| Compound | Space group | Case | Method | Remark | Calculated photodiode E$_{g}$ [eV] |
|---|---|---|---|---|---|
| perovskite strontium cerate | - | - | HSE06, with r2SCAN's spin-orbit correction | - | 4.03 |
| CaGeO3 wollastonite | P-1 | wavelength: 193, thickness: 2000, diameter: 50, bias: 3, gap: HSE06, bands: semilocal, electron mobility: 32 | HSE06, with r2SCAN's spin-orbit correction | with an input set by hand | 5.42 |